Computed values

Calculations on Sn<sub>2</sub>Se<sub>3</sub> (R-3m) with rVV10 yield a formation energy per atom of -0.37 eV/atom.
With LDA, we obtain for AuSbAs (P3m1) a calculated energy gap of 0.00 eV.
Calculations on PtCu (P4/nmm) with PBEsol yield an average volume per atom of 13.2 Å³ per atom.
Calculations on GaInS<sub>2</sub> (R-3m) with r2SCAN yield a density of 4.927 g/cc, a mean NN distance of 2.650 Å, an a-axis lattice constant of 3.607 Å, a length of lattice vector c of 22.32 Å and an average nearest-neighbor distance at the 6-coordinate Ga site of 2.481 Å.